First-principles data

When CsCl-type LiAg in Pm-3m ((111) surface orientation, in-plane transport direction orthogonal to [10-1], no grain boundaries, purely diffuse surface scattering) is calculated with r2SCAN + a Boltzmann size-effect model (remark: not checked against measurements; its bulk resistivity comes from a calculation that missed its lab check), the resistivity of a 5 nm wide square wire at 295 K is 27.3 uOhm cm, the resistivity of a 10 nm wide square wire at 295 K is 17.6 uOhm cm and the resistivity of a 20 nm wide square wire at 295 K is 12.5 uOhm cm.
When orthorhombic yttrium nickel silicide YNi4Si in Cmmm (top surface (110), transport within that plane at right angles to [001], monocrystalline, completely diffuse boundary scattering, cell chosen with a < b) is calculated with r2SCAN + a Boltzmann size-effect model (remark: not checked against measurements; its bulk resistivity comes from a calculation that missed its lab check), the resistivity of a 5 nm wide square wire at 295 K is 31.1 uOhm cm, the resistivity of a 10 nm wide square wire at 295 K is 22.3 uOhm cm and the resistivity of a 20 nm wide square wire at 295 K is 17.9 uOhm cm.